DFT results

V5Pt (Cmmm); HSE06 (remark: without LO-TO splitting); highest optical phonon frequency at Γ: 313 cm⁻¹
TiPt4Al (Cmmm, #65), +3% biaxial strain in (001), no Poisson relaxation; EAM (force field) (remark: doubtful: it relaxed to a cell whose proportions differ from the given one's by over 8%; without LO-TO splitting); highest optical phonon frequency at Γ: 264 cm⁻¹
RbBe4As3 (P4/mmm, #123); PBEsol (remark: without LO-TO splitting); highest optical phonon frequency at Γ: 554 cm⁻¹
CsKAl2Pb2 (P4mm, #99), keeping the CsKIn2Pb2 lattice; HSE06 (remark: without LO-TO splitting); highest optical phonon frequency at Γ: 224 cm⁻¹
CaCu2SiS4 (I-42m, #121), ε_[100] = -0.8%, uniaxial; PBEsol (remark: without LO-TO splitting); highest optical phonon frequency at Γ: 512 cm⁻¹
In2Al4N3As3 (P3m1, #156); r2SCAN (remark: without LO-TO splitting); highest optical phonon frequency at Γ: 728 cm⁻¹
Hf4TaW3Si4 (I-42m), -1.5% biaxial strain in the (001) plane; MACE-MPA-0 (machine-learned potential) (remark: without LO-TO splitting); highest optical phonon frequency at Γ: 354 cm⁻¹
Cs2AgRhCl6 (Fm-3m, #225); r2SCAN (remark: without LO-TO splitting); highest optical phonon frequency at Γ: 296 cm⁻¹